Computed values

Formula, Symmetry, Method, Remark, Result
TlMnHfS3, "Cmcm, no. 63", r2SCAN, -, magnetic moment 0.00 μB/atom
Bi3AsTe3S3, R3m, r²SCAN+rVV10, -, valence-band hole effective mass within the ab plane 0.41 m0; effective hole mass along the crystallographic c axis 1.4 m0
Mg2ZrZn6, P6/mmm, r2SCAN, "metallic, and in good metals electrons carry most of the heat", "κe at 300 K (Wiedemann–Franz, PBEsol) 31 W/(m·K); bulk/shear modulus ratio 2.04; speed of sound (longitudinal) 4.72 km s⁻¹; shear sound velocity 2.57 km s⁻¹; mean sound velocity vm 2.87 km s⁻¹; T_Debye 334 K; κ_min 0.84 W/(m·K)"
Ca2Pd3CuGa4, P-4m2, r2SCAN, -, bulk modulus K 90 GPa
Ag3SbTe4, Pmn21, HSE06, -, computed direct gap Eg^dir 0.22 eV; computed energy gap including spin-orbit interaction 0.00 eV
Na2LiAsS4, "I-42m, no. 121", r2SCAN, -, mean atomic volume 20.5 Å³ per atom
LiTlSe2, I-42d, r²SCAN+rVV10, -, enthalpy of formation -0.72 eV atom⁻¹
BaPt5Ga3, "Cmcm, no. 63", r2SCAN, -, ρλ along the worst axis 29.2 ×10⁻¹⁶ Ω m²
Cu3Au4Ga, Pmma, r2SCAN, -, enthalpy of formation -0.08 eV atom⁻¹
Mn3Pd12Si, "P4/mmm, no. 123", r2SCAN, -, mean Bader effective charge QB of Mn 0.97 e; mean Bader effective charge QB of Pd -0.29 e; mean Bader effective charge QB of Si 0.64 e
DyPt8P2, "C2/m, no. 12", r2SCAN, -, shortest Pt–P distance 2.21 Å; shortest Dy–Pt distance 3.00 Å
NiIr2Zn3, "Cmmm, no. 65", r2SCAN, -, reflectance at 450 nm 50 %; reflectance at 550 nm 54 %; reflectance at 633 nm 54 %; reflectance at 650 nm 54 %
MnNi6Ge, "P4/mmm, no. 123", r2SCAN, -, DOS at EF 0.55 per eV per atom
CaY2Ni4Ga2, "C2/m, no. 12", r2SCAN, -, bulk modulus K 94 GPa
LaCo6Ge6, "P6/mmm, no. 191", r2SCAN, -, imaginary part of the interband dielectric function at 0.5 eV 36; imaginary part of the interband dielectric function at 0.75 eV 62; imaginary part of the interband dielectric function at 1 eV 39; imaginary part of the interband dielectric function at 1.25 eV 32; imaginary part of the interband dielectric function at 1.5 eV 28; imaginary part of the interband dielectric function at 2 eV 21
IrPt4Cu3, I4/mmm, r2SCAN, -, ρλ along the worst axis 20.6 ×10⁻¹⁶ Ω m²
Ti8ZnC4, C2/m, r2SCAN, -, n(Ti 3d) per atom summed over filled states 2.8; EF-referenced center of mass of the occupied Ti 3d partial DOS -1.99 eV; n(Zn 3d) per atom summed over filled states 9.9; EF-referenced center of mass of the occupied Zn 3d partial DOS -6.71 eV; n(C 2p) per atom summed over filled states 3.4; EF-referenced center of mass of the occupied C 2p partial DOS -3.47 eV
Ca2Au3Zn, "Cm, no. 8", r2SCAN, "metallic, and in good metals electrons carry most of the heat", bulk/shear modulus ratio 3.24; speed of sound (longitudinal) 3.27 km s⁻¹; shear sound velocity 1.53 km s⁻¹; mean sound velocity vm 1.72 km s⁻¹; T_Debye 184 K; κ_min 0.45 W/(m·K)
CsGd2CuTeS3, Cmcm, r²SCAN+rVV10, -, E_above_hull 0.0 meV atom⁻¹; cohesive energy per atom 4.94 eV atom⁻¹; mass density 5.72 g cm⁻³; SOC-corrected formation energy -1.787 eV atom⁻¹
NaBiZnCl6, "P-31c, no. 163", r²SCAN+rVV10, -, mean Bader effective charge QB of Na 0.89 e; mean Bader effective charge QB of Bi 1.77 e; mean Bader effective charge QB of Zn 1.24 e; mean Bader effective charge QB of Cl -0.65 e
Y2Ge3, "P4/mbm, no. 127", r2SCAN, -, L* (CIELAB colour) 78; CIE 1976 a* coordinate 4; b* value 3; chroma C* 5
TcCl2F5, P-1, r²SCAN+rVV10, -, hole eff. mass (11° from [1−1−1]) 3.4 m0; hole eff. mass (8° from [01−1]) 6.4 m0; mh at 8° to [100] 27 m0
FrYMnSe3, Cmcm, r²SCAN+rVV10, -, shortest Mn–Se distance 2.48 Å; shortest Y–Se distance 2.88 Å; shortest Fr–Se distance 3.68 Å
ordered Nb2Ga0.5Al0.5, "P4/mcc, no. 124", r2SCAN, -, reflectance at 450 nm 55 %; reflectance at 550 nm 57 %; reflectance at 633 nm 56 %; reflectance at 650 nm 57 %